DFT results

CoPt₂Cu [#166], neutral vacancy on the cobalt sublattice (V_{Co}) / DFT-r2SCAN / change of the net moment by a vacancy: -2.02 μB
NaSr₅Zn₆O₁₂ [#6], neutral vacancy on the oxygen sublattice (V_{O}) / DFT-r2SCAN / change of the net moment by a vacancy: -1.51 μB
double perovskite La₂CuRhO₆, neutral vacancy on the copper sublattice (V_{Cu}) / DFT-r2SCAN / change of the net moment by a vacancy: 1 μB
Co₂₁Cu₆Al₂₃Si₄ [#215], neutral vacancy on the cobalt sublattice (V_{Co}) / DFT-r2SCAN / change of the net moment by a vacancy: 0.85 μB
TlSe-type TlInTe₂, neutral vacancy on the indium sublattice (V_{In}) / DFT-r2SCAN / change of the net moment by a vacancy: 0.72 μB
ordered AlSb₀.₇₅As₀.₂₅ [#186], neutral vacancy on the aluminum sublattice (V_{Al}) / r2SCAN+rVV10 / change of the net moment by a vacancy: 1.22 μB
Zr₁₅Ag₂Hg₂Sb [#167], neutral vacancy on the mercury sublattice (V_{Hg}) / r2SCAN+rVV10 / change of the net moment by a vacancy: 0.07 μB
Ni5Pt4 [I4/mmm], neutral Ni vacancy / DFT-r2SCAN / change of the net moment by a vacancy: -1.05 μB
NaSr7Ir4Ta4O24 [P1], neutral O vacancy / DFT-r2SCAN / change of the net moment by a vacancy: 1.12 μB
K₅AgP₂ [#194], neutral vacancy on the silver sublattice (V_{Ag}) / DFT-r2SCAN / change of the net moment by a vacancy: 0.99 μB
NaPb2BiSe2S2 [R-3m], neutral Pb vacancy / r2SCAN+rVV10 / change of the net moment by a vacancy: 0.00 μB
MgZn₁₀Al₁₈HfO₄₀ [#12], neutral vacancy on the oxygen sublattice (V_{O}) / DFT-r2SCAN / change of the net moment by a vacancy: 0.00 μB